{"formula": "Hf-Zn-Ga compound HfZn₂Ga", "sg": "F222, No. 22", "xc": "HSE06", "remark": "doubtful: the cell and its end members may not have kept one structure", "enthalpy of mixing ΔH_mix from the I4/mmm end members HfGa₃ and HfZn₃ [meV atom⁻¹]": 91.89}